Calculated properties

double perovskite MoMgBa₂O₆, wavelength: 193
functional: HSE06
193 nm refractive index calculated with the HSE06 hybrid functional: 1.29
optical birefringence at a wavelength of 193 nm based on the HSE06 electronic structure: 0.000

SnCa₃Se₄ [R-3m], wavelength: 193
functional: HSE06
193 nm refractive index calculated with the HSE06 hybrid functional: 1.57
optical birefringence at a wavelength of 193 nm based on the HSE06 electronic structure: 0.420